Compound	Symmetry	Method	Result
Ta2TiSi3C6	P3m1	r2SCAN-L	volume per atom 12.1 Å³ per atom
KNaMgTe2	I-4m2	WC	bulk modulus B_0 19 GPa